Computed values

CoNa2O4Zn [P2/c, No. 13], element: O, face: (1 2 1) by r2SCAN → surface oxygen vacancy formation energy 1.49 eV